Calculated properties

Cd4Hg3S6Se (R3m), at 2 GPa / HISS+SOC / calculated lowest direct bandgap 0.969 eV
ZrTiV10 (C2/m) / LDA / N(E) within ~0.4 eV of E_F 1.662 states/eV per atom
NbTi3Sb2P2 (P3m1), +3% uniaxial strain along [0001] / r²SCAN / N(E) within ~0.2 eV of E_F 0.430 states/eV per atom / E_strain 7.131 meV atom⁻¹ / σ_uniaxial (tensile > 0) 4.127 GPa
TiCu2Al (F-43m), on the lattice of TiCu2Ga / SevenNet-0 (machine-learned potential) (remark: without LO-TO splitting) / top zone-centre optical mode 279 cm^-1
Mo2S2SeTe (Cm), +1% biaxial strain in the (100) plane / r2SCAN+D3(BJ) / calculated lowest direct bandgap 1.245 eV
CrMn₂Ni (P4/mmm), uniaxial strain ∥ [100]: +1.5%, transverse dimensions constant / PBEsol+DMFT / calculated bandgap 0.0 eV
BaMg₂Se₂S (Imm2) / LDA (remark: doubtful: it includes the strain energy of another functional's geometry) / mixing energy relative to BaMg₂S₃ and BaMg₂Se₃ in the Immm structure 0.462 meV atom⁻¹
Ge₃Se (Cmcm) / r²SCAN / N(E) within ~0.2 eV of E_F 0.422 states/eV per atom
AgMn₂GaTe₄ (I-42m) / PBEsol+SOC (remark: not the ground state) / magnetic moment per atom 1.2 Bohr magnetons per atom
ordered Cs₁.₅Rb₀.₅PdTeSe (P1) / PET-OMAD-S+D3(BJ) (machine-learned potential) / ΔH_f -0.8 eV atom⁻¹
Hf₃TiIn (Imm2) / GGA-PBEsol / Debye temperature from elastic wave velocities 242.8 K
K₂CdSnBi₂ (P3m1), lattice parameters set to K₂PbSnBi₂ values / HISS / N(E) within ~0.2 eV of E_F 0.103 states/eV per atom
In₆P₅As (P-4m2) / HSE06 / calculated bandgap 1.2 eV
Ti₃In (Pmmn) / r2SCAN+rVV10 (remark: doubtful: it includes the strain energy of another functional's geometry) / structural energy difference relative to the Pm-3m form -18.06 meV atom⁻¹
Pb4Cd2S3Se3 (C2/m), +1.5% uniaxial strain along [010] / HSE06 / distance from lead to the furthest atom in its first coordination sphere 3.137 Å / strain averaged over the two transverse directions -0.442 %
famatinite Cu₃SbS₄ (I-42m), -2% [100] uniaxial strain / SevenNet-l3i5 (machine-learned potential) / E_strain 0.750 meV atom⁻¹ / σ_uniaxial (tensile > 0) -0.581 GPa